According to DFT-LDA, Mg5Ga2 in Ibam has a net magnetic moment μ of 0.00 μB/atom.
According to r2SCANh, InGa3N4 in Cm, no. 8 has a net magnetic moment μ of 0.00 μB/atom.
At the r²SCAN level, V12CrSi3 in Pmmm (remark: the magnetic order is undecided) shows a net magnetic moment μ of 0.06 μB/atom.
According to r²SCAN, NbV2C2 in R-3m has a net magnetic moment μ of 0.00 μB/atom.
According to r²SCAN, SmNiSb2 in P4/nmm, no. 129 (remark: 4f moments left out) has a net magnetic moment μ of 0.00 μB/atom.
At the optB86b-vdW level, lithium borocarbide (LiBC) in P63/mmc, no. 194 shows a net magnetic moment μ of 0.00 μB/atom.
According to r²SCAN, SrCu2As2 in I4/mmm, no. 139 has a net magnetic moment μ of 0.00 μB/atom.
According to r2SCANh, Hf3TiSn4O12 in Pm has a net magnetic moment μ of 0.00 μB/atom.